Simulation summary

- α-cristobalite SiO2(101) surface with 4.9 single silanol groups per nm², band of the rock of CH3 bonded to C (the highest in wavenumber of 5 such; one mode per cell) at the reacting site after the step O-HfCl3* + tBuOH → O-HfCl2(OtBu)* + HCl (earlier: HfCl4 binds at O-H and loses Cl as HCl), cell area 1.6 nm²: r2SCAN+rVV10 (remark: such values missed their lab check in r2SCAN+rVV10; the product may have lower forms) ω_harm 1187 cm⁻¹